1. Ag2CuSn (P-6m2), at 12 GPa: MS2 density of states within about 0.2 eV of the Fermi energy 0.310 states/eV per atom
2. Cu1 W3 (No. 65), P = 4.5 GPa: PBE density of states within about 0.2 eV of the Fermi energy 0.610 states/eV per atom, average Fermi velocity 5.136 10⁵ m/s
3. Au4 In3 Sn1 (No. 25), uniaxial strain ∥ [001]: -1.2%: r2SCAN+rVV10 density of states within about 0.2 eV of the Fermi energy 0.301 states/eV per atom, σ_uniaxial (tensile > 0) -0.759 GPa
4. Ir1 Pt1 (No. 166): PBEsol density of states within about 0.2 eV of the Fermi energy 1.344 states/eV per atom, average Fermi velocity 4.863 10⁵ m/s
5. Hg3 Se1 Te2 (No. 21): TPSS density of states within about 0.2 eV of the Fermi energy 0.034 states/eV per atom
6. Co1 Cu1 Si2 (No. 31): PBEsol density of states within about 0.2 eV of the Fermi energy 0.385 states/eV per atom
7. As1 Nb1 P1 Ta1 (No. 44), P = 10 GPa: LDA density of states within about 0.2 eV of the Fermi energy 0.149 states/eV per atom
8. Co1 Mn1 Pd2 (No. 8): PBE density of states within about 0.2 eV of the Fermi energy 0.765 states/eV per atom, average Fermi velocity 3.216 10⁵ m/s, DOS spin polarization near E_F -60.48 %, largest local magnetic moment (spin contribution) 3.690 μB
9. Cu2 Si4 Ta1 Y1 (No. 99), +2.4% equibiaxial strain in (110), other strain components zero: PBE density of states within about 0.2 eV of the Fermi energy 0.285 states/eV per atom, strain energy per atom 15.64 meV per atom, half-trace of the in-plane stress tensor (compression negative) 6.138 GPa
10. fluorite-type CoSi2: PBEsol density of states within about 0.2 eV of the Fermi energy 0.338 states/eV per atom, average Fermi velocity 7.564 10⁵ m/s, directionally averaged bare plasma frequency 6.468 eV, ρ_0λ averaged over transport directions 9.204 10⁻¹⁶ Ω m² [experiment: plasma energy = 5.8 eV (optical)]
11. Mn1 Sn2 (No. 140): revPBE density of states within about 0.2 eV of the Fermi energy 0.556 states/eV per atom, DOS spin polarization near E_F -18.61 %, largest local magnetic moment (spin contribution) 2.442 μB [experiment: ordered moment = 2.3 μB (tetragonal, for Mn, neutron diffraction)]
12. Mn2NiPdSb2 (R3m): RPBE density of states within about 0.2 eV of the Fermi energy 0.265 states/eV per atom, DOS spin polarization near E_F 76.16 %, largest local magnetic moment (spin contribution) 3.804 μB
13. layered LiNiO2 (No. 166): PBEsol density of states within about 0.2 eV of the Fermi energy 0.590 states/eV per atom, average Fermi velocity 1.654 10⁵ m/s, DOS spin polarization near E_F 99.89 %, largest local magnetic moment (spin contribution) 0.736 μB
14. As1 Cr6 Si1 (No. 200): r2SCAN (remark: doubtful) density of states within about 0.2 eV of the Fermi energy 0.700 states/eV per atom
15. FePtPdNi (Pmmm): PBEsol (remark: doubtful) density of states within about 0.2 eV of the Fermi energy 0.821 states/eV per atom
16. MnP-type WP (Pnma), +2.25% biaxial strain in the (001) plane, other dimensions held: PBE density of states within about 0.2 eV of the Fermi energy 0.469 states/eV per atom, strain energy per atom 18.98 meV per atom, half-trace of the in-plane stress tensor (compression negative) 8.820 GPa
17. MnNiSSe (Pmc21), -0.5% uniaxial strain along [100]: PBEsol density of states within about 0.2 eV of the Fermi energy 0.427 states/eV per atom, DOS spin polarization near E_F 77.70 %, largest local magnetic moment (spin contribution) 3.339 μB
18. rocksalt AlSb (No. 225): r2SCAN density of states within about 0.2 eV of the Fermi energy 0.531 states/eV per atom, average Fermi velocity 8.710 10⁵ m/s
19. Au2 La2 Mg1 Sn1 (No. 156), at the lattice parameters of Y2Au2MgSn: PBE density of states within about 0.2 eV of the Fermi energy 0.978 states/eV per atom
20. ZnPbS2 (P4mm), at 2 GPa: LDA (remark: doubtful) density of states within about 0.2 eV of the Fermi energy 0.164 states/eV per atom
21. C3 Ge1 Pb4 (No. 38): PBE density of states within about 0.2 eV of the Fermi energy 0.219 states/eV per atom
22. Bi1 C2 Nb1 (No. 186): vdW-DF-cx density of states within about 0.2 eV of the Fermi energy 0.192 states/eV per atom
23. N1 Ti1: LDA density of states within about 0.2 eV of the Fermi energy 0.397 states/eV per atom, average Fermi velocity 7.369 10⁵ m/s
24. 1T-NbSe2 (No. 164): PBE+D3(BJ) density of states within about 0.2 eV of the Fermi energy 0.546 states/eV per atom, average Fermi velocity 5.143 10⁵ m/s